Computed values

PBEsol+DMFT run on RuNi2Pt2Pd (No. 123), biaxially strained by -2% in the (001) plane finished: largest lasting magnetic moment of any d shell in the paramagnetic regime = 0.347 μB, maximum equal-time d-shell moment = 1.604 μB, quasiparticle mass renormalization = 1.779